{"formula": "aqueous-phase [TiO(NO3)(OH)(H2O)3]", "case": "octahedral, singlet, ligand bound by 1 O; ligand, in any protonation state: nitrate", "xc": "B3LYP-D4/C-PCM with 12 explicit outer waters", "mean titanium–ligand oxygen bond length [Å]": 2.233, "mean Ti=O distance [Å]": 1.652, "average titanium–hydroxide bond distance [Å]": 1.860, "mean Ti–O(water) bond distance [Å]": 2.221, "number of solute–H···OH₂ hydrogen bonds to the outer waters": 6, "no. of H-bonds accepted from outer H₂O": 5}
{"formula": "aqueous-phase [Ti(HCO3)(OH)3(H2O)2]", "case": "octahedral, singlet, ligand bound by 1 O, protonated at O; ligand, in any protonation state: carbonate", "xc": "B3LYP-D4/C-PCM with 12 explicit outer waters", "mean titanium–ligand oxygen bond length [Å]": 2.063, "average titanium–hydroxide bond distance [Å]": 1.851, "mean Ti–O(water) bond distance [Å]": 2.157, "number of solute–H···OH₂ hydrogen bonds to the outer waters": 7, "no. of H-bonds accepted from outer H₂O": 4}